Simulation summary

[HSE06@PBE] Mg2S5Zn3 [Cm]: calculated widest gap near the Fermi level = 3.401 eV, calculated gap between filled and empty levels = 3.401 eV